At the HSE12s level, the ScHfN2(11-20) surface (R-3m, rhombohedral) (7.9 Å slab) shows a density of states within about 0.2 eV of the Fermi energy of 0.421 states/eV per atom.

At the AM05 level, the PtCuAl3(11-20) surface (P3m1, trigonal) (4.2 Å slab) shows a density of states within about 0.2 eV of the Fermi energy of 0.387 states/eV per atom.